{"formula": "Nb₁₄PdPt", "sg": "Cmmm, #65", "xc": "r2SCAN", "total DOS at the Fermi energy calculated with SOC [per eV per atom]": 0.91}
{"formula": "Rh₄SiSb₃", "sg": "Pm, #6", "xc": "r2SCAN", "d_NN(Rh–Si) [angstrom]": 2.36, "d_NN(Rh–Sb) [angstrom]": 2.56}